Simulation summary

Task: estimate the LDA result for Co substituting for Mn in Cu2InMnSe4 in I-42m (1 in 4) (remark: doubtful: it includes the strain energy of another functional's geometry).
Answer: substitutional energy 0.61 eV